DFT results

## double perovskite WFeLaNaO6
r2SCAN+U results
bulk modulus divided by modulus of rigidity: 2.49
longitudinal sound velocity v_L: 5.48 km s⁻¹
shear wave velocity: 2.80 km s⁻¹
average sound velocity: 3.14 km s⁻¹
Debye temperature: 405 K
minimum lattice thermal conductivity: 1.2 W/m·K

## Sc4Pd3Ag (space group P4/mmm)
r2SCAN results
ρλ product along the least favorable axis: 8.99 ×10⁻¹⁶ Ω m²